Calculated properties

Calculations on a Si atom (in F3Si; bonded to 3 F, and to O of the surface) of reacted SiF4 (split into F3Si (on Hf and O) and F (on Hf)) on bare m-HfO₂(001) surface (coverage 0.95 × 10¹⁴ cm⁻²) with r2SCAN ΔSCF on r2SCAN+rVV10 geometries (remark: not checked against measurements; the surface is metastable, as it has a lower form; other products may be lower) yield a Si 2p3/2 CLS relative to Si coordinated to 4 F in an isolated SiF₄ molecule of -1.52 eV, an initial-state component of the Si 2p3/2 binding energy shift with respect to Si coordinated by 4 F atoms in gaseous SiF₄ of 0.25 eV and a final-state term of ΔBE(Si 2p3/2) vs. gas-phase SiF₄ (reference Si bonded to 4 F) of -1.77 eV.

Calculations on a Si atom (in Cl5Si2; bonded to 3 Cl and Si) of the adsorbed product of the step O-H* + Si2Cl6 → O-Si(SiCl3)Cl2* + HCl (SiCl3 = trichlorosilyl) on (0001) surface of α-quartz (SiO₂) with 9.7 geminal silanol groups per nm² (coverage 0.70 × 10¹⁴ cm⁻²) with r2SCAN ΔSCF on r2SCAN+rVV10 geometries (remark: not checked against measurements; the product may have lower forms) yield a BE(Si 2p3/2) − BE(Si 2p3/2, Si bonded to 3 Cl and Si in Si₂Cl₆ gas) of -0.56 eV, an initial-state contribution to the Si 2p3/2 core-level shift relative to Si bonded to 3 Cl and Si in gas-phase Si₂Cl₆ of 0.02 eV and a final-state contribution to the Si 2p3/2 core-level shift relative to Si bonded to 3 Cl and Si in gas-phase Si₂Cl₆ of -0.58 eV.